Calculated properties

sodium iodide NaI (space group P63/mmc, #194) by diffusion Monte Carlo on cohesion (with LDA's fixed nodes) -> cohesive energy by diffusion Monte Carlo 2.71 eV per atom; vs measured: NaI (Fm-3m): cohesive energy 2.6 eV per atom (from formation heats)
Cl1 Cr1 N1 (001) (space group Pmmn, #59) by r2SCAN+rVV10 -> surface energy 0.13 J/m2
Ti6Mn5Ir (space group Immm) by DFT-r2SCAN -> net moment 0.28 μB/atom
Co9 Ni3 Sc1 Sn9 Zr8 (space group P31m, #157) by DFT-PBEsol -> shear modulus 68 GPa, Young's modulus 176 GPa
barium ruthenium niobium oxide Ba7Ru2Nb9O33 (space group P2/m, #10) by a learned potential, on a structure that the potential relaxed and DFT didn't -> volume by a learned potential, on a structure that it relaxed and DFT didn't 13.52 Å³ per atom, formation energy by a learned potential, on a structure that it relaxed and DFT didn't -2.895 eV per atom, energy above rivals by a learned potential, on a structure that it relaxed and DFT didn't 52 meV per atom
Rb10MnGa3Al6O20(OH)4 (space group P1) by r2SCAN+rVV10 -> energy of formation -2.26 eV/atom
intermetallic HfMoRu (space group P-3m1, #164) by DFT-r2SCAN -> net moment 0.00 μB/atom
indium zirconium titanium nitride InZr2TiN5 (space group Cmcm, #63) by DFT-r2SCAN -> energy of formation -1.28 eV/atom